{"compound": "ScF3(100) at its fivefold site", "system": "reaction Sc* + pyridine(g) → Sc(py)* (py = pyridine) at a top Sc atom (originally bonded to 5 F), 1.62 nm² cell", "method": "r2SCAN+rVV10", "remark": "not checked against measurements", "ΔE_rxn for the ligand-uptake step [eV]": -1.84}